Simulation summary

Formula, Symmetry, Method, Mean linear thermal expansion at 300 K by r2SCAN+U [10⁻⁶/K], Mean linear thermal expansion from 300 to 1000 K by r2SCAN+U [10⁻⁶/K], Mean Grüneisen parameter at 300 K by r2SCAN+U, Thermal pressure coefficient at 300 K by r2SCAN+U [MPa/K]
BaMn2O(PO4)2, C2, "r²SCAN+U, quasi-harmonic to first order", 6.0, 7.2, 0.49, 1.02
murdochite-type Ni6MnO8, -, "r²SCAN+U, quasi-harmonic to first order", 9.1, 10.7, 1.47, 4.89